Calculated properties

HSE06 gives the C–C complex (CB–CB) in c-boron nitride (charge +1, spin 1/2, about Cs symmetry, nucleus: B with 4 N at 1.55 to 1.57 Å, 2.35 Å from the atom with the most spin, mean of 2 alike) (remark: in a test radical the isotropic part was over 25% off the all-electron value) an A(¹¹B) principal value (smallest in magnitude) of 16.7 MHz, an intermediate-magnitude principal value of the ¹¹B hyperfine tensor of 18.3 MHz, a largest-magnitude principal value of A(¹¹B) of 22.2 MHz and a core spin-polarisation contribution to the ¹¹B Fermi contact term of -0.80 MHz.
HSE06 predicts that B on Al's site next to interstitial N in wurtzite AlN (P63mc) (charge +2, spin 1/2, about Cs symmetry, nucleus: B with 3 N at 1.45 to 1.47 Å, part of the defect, 1.45 Å from the atom with the most spin) (remark: in a test radical the isotropic part was over 25% off the all-electron value) has an A(¹¹B) principal value (smallest in magnitude) of -16.5 MHz, an intermediate-magnitude principal value of the ¹¹B hyperfine tensor of -22.6 MHz, a largest-magnitude principal value of A(¹¹B) of -24.8 MHz and a core spin-polarisation contribution to the ¹¹B Fermi contact term of 2.01 MHz.
HSE06 predicts that the B–N complex (BSi–NO) in disilicon dinitride oxide (Si2N2O) (Cmc2_1, #36) (charge -1, spin 1/2, about C1 symmetry, nucleus: B with 4 N at 1.51 to 1.60 Å, part of the defect, 1.51 Å from the atom with the most spin) (remark: in a test radical the isotropic part was over 25% off the all-electron value) has an A(¹¹B) principal value (smallest in magnitude) of -17.0 MHz, an intermediate-magnitude principal value of the ¹¹B hyperfine tensor of -25.4 MHz, a largest-magnitude principal value of A(¹¹B) of -26.8 MHz and a core spin-polarisation contribution to the ¹¹B Fermi contact term of 2.52 MHz.